DFT results

* reaction MoCp(CO)* → Mo(CO)* + (Cp)* on Mo(321): optB88-vdW//rev-vdW-DF2 (remark: this method puts whole depositions too far uphill) reaction energy E_rxn, non-interacting separate adsorbates 0.15 eV